Calculated properties

Mo(110), with half a layer of O in threefold hollows (2×1), surface Mo atom (bonded to 2 O and 10 Mo, and to O of the adsorbate; 1.1 Å below the adsorbate-free surface's top heavy atom) beside intact adsorbed MeCHO, coverage 0.89 per nm²
functional: r2SCAN on r2SCAN+rVV10 geometries
Bader effective charge of molybdenum in the ground state: 0.83 e
Bader atomic charge q(Mo) in the core-hole final state, hole charge counted: 0.36 e